When Zr2CoCuSn2 intermetallic [P3m1, #156] is calculated with r²SCAN, the maximum local moment m_max is 0.75 μB, the μ_0M is 0.00 T, the magnitude of the spin polarisation of the Fermi-level density of states is 0.00 % and the energy of the lowest non-ferromagnetic order relative to the ferromagnetic state is -7 meV per magnetic atom.